Simulation summary

Ti on Al's site with added H near the interface of amorphous Al2O3 on amorphous InGaZnO4, 1.3 Å into the amorphous Al2O3 from interface 1 | r²SCAN (remark: one site in one model; shallow levels aren't counted; the passivant doesn't stay bonded at the defect; its depth differs with its charge) | charge state stable throughout the band gap of amorphous InGaZnO<sub>4</sub> 2 e